When amorphous Ge10Te60Se30 is calculated with r²SCAN+rVV10 (remark: a learned potential made the glass; its conductivities tend to be high), the Cahill-Pohl minimum thermal conductivity at room temperature is 0.23 W m-1 K-1, the Cahill–Pohl κ_min in the high-temperature limit is 0.23 W m-1 K-1, the speed of sound (longitudinal) is 2.14 km/s and the shear sound velocity is 1.15 km/s.
When substitutional tin on the silicon site in amorphous SiN₁.₃₃₃ (site-averaged) is calculated with HSE06 (remark: this method missed its lab check in oxides; a learned potential made the glass), the vertical transition level (-1 → 0) relative to the valence band maximum is 1.35 eV, the vertical CTL (-1 → 0) depth from the CBM is 2.87 eV, the vertical transition level (-1 → -2) relative to the valence band maximum is 3.59 eV, the vertical CTL (-1 → -2) depth from the CBM is 0.63 eV, the vertical transition level (-2 → -1) relative to the valence band maximum is 1.12 eV and the vertical CTL (-2 → -1) depth from the CBM is 3.05 eV.
We ran r²SCAN+rVV10 on amorphous antimony-tellurium-sulfur (16 at.% Sb, 57 at.% Te and 27 at.% S) (remark: a learned potential made the glass) and found that its harmonic c_V at 100 K is 0.187 J/(g K), its harmonic c_V at 150 K is 0.214 J/(g K), its harmonic c_V at 200 K is 0.226 J/(g K), its harmonic c_V at 250 K is 0.233 J/(g K), its harmonic c_V at room temperature is 0.237 J/(g K) and its harmonic c_V at 400 K is 0.241 J/(g K).
When amorphous Ta₁₅.₆Si₉.₉Nb₄.₅O₇₀ is calculated with r²SCAN+rVV10 (remark: a learned potential made the glass), the harmonic c_V at 500 K is 0.456 J/(g K) and the harmonic c_V at 600 K is 0.477 J/(g K).
We ran r2SCAN on amorphous nickel-molybdenum-boron (56 at.% Ni, 21 at.% Mo and 23 at.% B) (remark: a learned potential made the glass; this method failed its lab check) and found that its thermal conductivity at 600 K is 11.3 W m-1 K-1.
We ran r2SCAN on amorphous (Si₀.₉₄Ge₀.₀₆)O₂ (remark: a learned potential made the glass) and found that its zero-frequency dielectric constant is 3.718.
We ran r²SCAN+rVV10 on amorphous Zr₁₃.₇Hf₁₀.₉La₁₀.₅O₆₄.₉ (remark: a learned potential made the glass) and found that its dens. is 7.013 g cm⁻³, its modulus of elasticity is 132.028 GPa, its average number of nearest neighbors per cation is 6.718, its bond length (mean) is 2.251 Å and its per-atom formation energy is -3.741 eV/atom.
When substitutional platinum on the indium site in amorphous InGaZnO₄ (site-averaged) is calculated with HSE06 (remark: this method missed its lab check; a learned potential made the glass; only 3 of 6 sites gave a value), the vertical transition level (+1 → 0) relative to the valence band maximum is 2.51 eV and the vertical CTL (+1 → 0) depth from the CBM is 0.18 eV.